First-principles data

BeCd3O4 (Pmn21, No. 31), negative charge carriers (e⁻); HSE06 + spin-orbit coupling; Seebeck coefficient at 600 K (doping 1e+18 per cm³) -409 μV/K; Seebeck coefficient at 600 K (doping 1e+19 per cm³) -218 μV/K; Seebeck coefficient at 600 K (doping 1e+20 per cm³) -75 μV/K